## orthorhombic PdKCsSe<sub>2</sub> in Imm2, no. 44
MACE-MPA-0 (machine-learned potential) results
lowest optical phonon at the zone centre (negative if imaginary): 42.84 cm⁻¹

## monoclinic BiPd<sub>2</sub>SbAs<sub>2</sub> in P2<sub>1</sub>, no. 4
DFT (LDA) results
remark: doubtful: it includes the strain energy of another functional's geometry
formation energy: -0.27 eV per atom

## L12 Ni<sub>3</sub>Pt in Pm-3m, no. 221
WC results
orbital moment of the most magnetic element: 0.022 μB

## tetragonal Ga<sub>3</sub>Cu<sub>4</sub>MgCa<sub>2</sub> in P-4m2, no. 115
PET-OMat-S (machine-learned potential) results
formation energy: -0.27 eV per atom

## hexagonal In<sub>3</sub>AgAu<sub>3</sub>Pd<sub>2</sub> in P-62m, no. 189, at 5 GPa
vdW-DF3-opt1 results
density of states within about 0.2 eV of the Fermi level: 0.322 states/eV per atom

## rhombohedral ScAlO<sub>3</sub> (scandium aluminate) in R-3, no. 148
GW (G₀W₀@PBE) results
calculated smallest direct gap: 7.100 eV

## trigonal GaB<sub>5</sub>P<sub>6</sub> in P3m1, no. 156, (10-10)-plane biaxial strain: +1.5%
SevenNet-l3i5 (machine-learned potential) results
volume: 12.9 Å³ per atom

## tetragonal Pd<sub>2</sub>Mo<sub>3</sub> in I4/mmm, no. 139
PET-OMAD-S (machine-learned potential) results
lowest optical phonon at the zone centre (negative if imaginary): 54.38 cm⁻¹

## monoclinic Ru<sub>3</sub>Mg<sub>2</sub>O<sub>8</sub> in C2/m, no. 12
MACE-MPA-0 (machine-learned potential) results
remark: without LO-TO splitting
highest zone-center phonon: 673 cm⁻¹

## orthorhombic Al<sub>6</sub>PtCo<sub>5</sub> in Cmmm, no. 65
LAK results
magnetic moment: 0.22 μB per atom

## LuAlO3 in R3m, on the lattice of BiAlO3
DFT-PBEsol results
electron effective mass: 0.36 electron masses

## rhombohedral Ru<sub>7</sub>Mo<sub>6</sub> in R-3m, no. 166
hybrid DFT (HSE06) results
volume: 14.6 Å³ per atom

## Na2AgCoCl6 in P-3m1
DFT-PBEsol results
electron effective mass: 1.49 electron masses

## rhombohedral Sb<sub>5</sub>Ga<sub>3</sub>N<sub>4</sub>As<sub>4</sub> in R3m, no. 160
DFT (r2SCAN) results
density of states within about 0.4 eV of the Fermi level: 0.243 states/eV per atom

## monoclinic PtCo<sub>2</sub> in C2/m, no. 12, 90° spiral magnetic order
DFT (LDA) results
calculated band gap: 0.00 eV

## rhombohedral Ni<sub>6</sub>Hf<sub>7</sub> in R-3m, no. 166
hybrid DFT (HSE06) results
volume: 16.2 Å³ per atom

## trigonal AlCuRbF<sub>6</sub> in P312, no. 149
rSCAN results
spin polarisation near the Fermi level: -100 %
largest spin moment on one atom: 0.780 μB

## orthorhombic NiPtCoFe in Pmmm, no. 47
EAM (force field) results
remark: without LO-TO splitting
highest zone-center phonon: 278 cm⁻¹

## monoclinic SnCd<sub>2</sub>Sr<sub>3</sub>Ge in C2/c, no. 15
PET-OMat-S (machine-learned potential) results
transverse speed of sound in a polycrystal: 1.676 km/s
elastic Debye temperature: 174.6 K

## Ba2FeIrO6 in P-3m1
PBE+U results
formation energy: -2.22 eV per atom

## tetragonal Cd<sub>2</sub>ZrSb in I-4m2, no. 119, at the lattice parameters of ZrZn<sub>2</sub>Sb
DFT (r2SCAN) results
density of states within about 0.2 eV of the Fermi level: 0.344 states/eV per atom
mean Fermi velocity: 5.430 10⁵ m/s

## SrIn in R-3m, started as R-3m
DFT-PBEsol results
volume: 35.1 Å³ per atom

## monoclinic NbTi<sub>2</sub>SiGe<sub>5</sub> in C2, no. 5, at 8 GPa
DFT-PBEsol results
density of states within about 0.2 eV of the Fermi level: 0.312 states/eV per atom

## Bi2TaSbO8 in P2/c
SCAN+rVV10 results
hole mass (harmonic mean over directions): 0.946 m_e